Compound  Space group  Case  Functional  Remark  Formation energy [eV per atom]  observed
NbSi$_4$W  C2/m  -  PET-OMAD-S (machine-learned potential)  -  -0.5  -
Al$_3$GaSb$_4$  Pm  -  PET-MAD-S 1.6 (machine-learned potential)  -  -0.2  -
Co2GeSi  P21  -  DFT-LDA  doubtful: it includes the strain energy of another functional's geometry  -0.5  -
S$_2$Se$_2$SnTi  Pm  2D sheet, thickness 1 layer  DFT-LDA  doubtful: it includes the strain energy of another functional's geometry  -0.8  -
IrO$_4$Rh  Cmmm  -  GGA-PBE  doubtful: it includes the strain energy of another functional's geometry  -0.8  -
alpha-Ga$_2$O$_3$  R$\bar{3}$c  -  WC  doubtful: it includes the strain energy of another functional's geometry  -1.9  Ga2O3 (monoclinic, C2/m): formation enthalpy -1089.1 kJ/mol (298 K)
Ba4BiAs  Cmcm  -  r²SCAN+D3(BJ)  doubtful: it includes the strain energy of another functional's geometry  -1.0  -
PtS2  P-3m1  -  GGA-PBE  doubtful: it includes the strain energy of another functional's geometry  -0.3  formation enthalpy -108.8 kJ/mol, or -0.3759 eV/atom
vacancy-ordered double perovskite Br$_6$Rb$_2$Sn  Fm$\bar{3}$m  -  GGA-PBE  -  -1.3  -
Ge$_2$N$_4$Sn  P2$_1$/m  -  MACE-MPA-0+D3(BJ) (machine-learned potential)  -  -0.1  -
CrMoO$_{12}$TeW  P4  -  GGA-PBEsol  -  -1.6  -
HfS$_3$SeZr  Cm  -  PBE+D3(BJ)  -  -1.6  -